We ran RPBE//rev-vdW-DF2 on TiCpCl2 adsorbed on Si-terminated C54-TiSi2(111) (remark: the same calculation in rev-vdW-DF2 missed its lab check) and found that its formation energy taking Ti(s), CH4(g), HCl(g) and H2(g) as the reference states is 3.33 eV.
We ran r²SCAN + T-matrix and Boltzmann transport on a Si-on-Ga substitution in GaN (gallium mononitride) (defects of charge +1 at 1×10²⁰ cm⁻³, no scattering by free electrons or holes, mean over crystal directions) (remark: this method missed its lab check on dopants that give free carriers; the defect's scattering is probably a little low) and found that its phononic thermal conductivity kph at 200 K is 260 W/m·K, its phononic thermal conductivity kph at 400 K is 119 W/m·K and its phononic thermal conductivity kph at 600 K is 79.6 W/m·K.